AM05 gives substitutional Au on the Ag site (Au<sub>Ag</sub>) in Ag1 In1 Ni4 in #216 (1 in 4) (remark: not the ground state; doubtful: it includes the strain energy of another functional's geometry) a substitution energy E<sub>sub</sub> of -0.24 eV.

PET-OMat-S+D3(BJ) (machine-learned potential) predicts that substitutional Sr on the La site (Sr<sub>La</sub>) in I2 La2 Sn1 in #166 (1 in 14) has a substitution energy E<sub>sub</sub> of 0.29 eV.

MS2 gives substitutional In on the Al site (In<sub>Al</sub>) in Al2 Ca1 Mg1 Pt2 in #164 (1 in 12) (remark: doubtful: it includes the strain energy of another functional's geometry) a substitution energy E<sub>sub</sub> of 0.43 eV.

DFT-PBEsol predicts that substitutional Pb on the In site (Pb<sub>In</sub>) (site 1 of 2) in In3 O2 Sr9 in #147 (1 in 9) has a substitution energy E<sub>sub</sub> of -0.80 eV.

DFT (LDA) predicts that substitutional N on the S site (N<sub>S</sub>) (site 2 of 3) in a sheet of Hf1 Pt2 S3 Se3 (1 in 9) (remark: doubtful: it includes the strain energy of another functional's geometry) has a substitution energy E<sub>sub</sub> of 2.69 eV.

PET-MAD-S 1.6 (machine-learned potential) predicts that substitutional Bi on the Sb site (Bi<sub>Sb</sub>) (next to 2 Au and 3 Se) in Au1 Sb3 Se3 in #11 (1 in 12) has a substitution energy E<sub>sub</sub> of -0.08 eV.

MS-B86bl gives substitutional Se on the Br site (Se<sub>Br</sub>) (5-fold site) in Be1 Br3 Cs1 in #12 (1 in 24) (remark: doubtful: it includes the strain energy of another functional's geometry) a substitution energy E<sub>sub</sub> of 2.23 eV.

DFT-PBEsol gives substitutional Ca on the Mg site (Ca<sub>Mg</sub>) (site 3 of 3) in In1 Mg5 in #12 (1 in 45) a substitution energy E<sub>sub</sub> of -0.13 eV.

hybrid DFT (HSE06) gives substitutional Cl on the C site (Cl<sub>C</sub>) in CaC2-type YC<sub>2</sub> (1 in 16) a substitution energy E<sub>sub</sub> of 1.41 eV.

hybrid DFT (HSE06) predicts that Fe substituting for Ni in Rh7Ni2 in P-31m (1 in 6) (remark: doubtful) has a substitution energy E<sub>sub</sub> of -0.58 eV.

BEEF-vdW gives substitutional Zn on the Al site (Zn<sub>Al</sub>) (site 1 of 2) in Al4 Cu2 Ni1 Ru1 in #38 (1 in 16) (remark: doubtful: it includes the strain energy of another functional's geometry) a substitution energy E<sub>sub</sub> of 0.64 eV.

SevenNet-0+D3(BJ) (machine-learned potential) gives substitutional As on the O site (As<sub>O</sub>) (next to 2 Ge and 1 Si) in ordered Ge<sub>0.5</sub>Si<sub>0.5</sub>O<sub>2</sub> in #65 (1 in 32) a substitution energy E<sub>sub</sub> of 9.04 eV.

r2SCAN+D3(BJ)-ATM gives W substituting for Ta in HfTaSe in P4/nmm (1 in 8) a substitution energy E<sub>sub</sub> of 0.18 eV.

DFT-PBEsol gives substitutional Hf on the Zr site (Hf<sub>Zr</sub>) in Al1 Au2 Zr1 in #225 (1 in 8) a substitution energy E<sub>sub</sub> of 0.17 eV.

DFT-PBEsol predicts that substitutional Mg on the Si site (Mg<sub>Si</sub>) in Cr3Si-type Nb<sub>3</sub>Si (1 in 8) has a substitution energy E<sub>sub</sub> of 2.80 eV.

vdW-DF3-opt2 gives substitutional Pb on the Ta site (Pb<sub>Ta</sub>) in Si2 Ta1 in #153 (1 in 9) (remark: doubtful: it includes the strain energy of another functional's geometry) a substitution energy E<sub>sub</sub> of 5.99 eV.

PET-OMAD-S (machine-learned potential) predicts that substitutional Zn on the Al site (Zn<sub>Al</sub>) in Al1 Ca1 Ga3 in #107 (1 in 9) has a substitution energy E<sub>sub</sub> of -0.27 eV.

hybrid DFT (HSE06) predicts that substitutional Ru on the Pt site (Ru<sub>Pt</sub>) in sudovikovite (PtSe<sub>2</sub>) (1 in 9) (remark: doubtful: it includes the strain energy of another functional's geometry) has a substitution energy E<sub>sub</sub> of 0.77 eV.

hybrid DFT (HSE06) gives substitutional Ni on the Ag site (Ni<sub>Ag</sub>) in Ag1 Cu1 Hf2 in #99 (1 in 8) a substitution energy E<sub>sub</sub> of -0.27 eV.

HSE06+D3(BJ) predicts that substitutional Cd on the Nb site (Cd<sub>Nb</sub>) (site 3 of 3) in 4Ha-NbSe<sub>2</sub> (1 in 12) (remark: doubtful: it includes the strain energy of another functional's geometry) has a substitution energy E<sub>sub</sub> of 3.60 eV.

r2SCAN+rVV10 predicts that substitutional Al on the Sc site (Al<sub>Sc</sub>) (site 1 of 2) in Sc6 Se5 Sn1 in #12 (1 in 24) (remark: doubtful: it includes the strain energy of another functional's geometry) has a substitution energy E<sub>sub</sub> of 2.73 eV.

DFT (r2SCAN) gives Mo substituting for Mg in ilmenite-type MgGeO3 in R-3 (1 in 8) a substitution energy E<sub>sub</sub> of 6.18 eV.

DFT-PBEsol predicts that substitutional P on the N site (P<sub>N</sub>) (site 4 of 5) in C1 Hf8 N5 in #1 (1 in 10) has a substitution energy E<sub>sub</sub> of 2.77 eV.

hybrid DFT (HSE06) gives substitutional Ga on the Sc site (Ga<sub>Sc</sub>) (site 2 of 2) in S3 Sc2 in #70 (1 in 16) a substitution energy E<sub>sub</sub> of 4.54 eV.